First-principles data

formula & symmetry & case & method & remark & result \\
\hline
SrPd3P & C2/m & Cd substituting for Pd (12-fold site), 1 in 18 & r2SCAN+SOC & doubtful: it includes the strain energy of another functional's geometry & substitution energy E_sub 0.8 eV \\
AlSiCN & P3m1 & - & r2SCAN meta-GGA & - & cell volume per atom 10 Å³/atom \\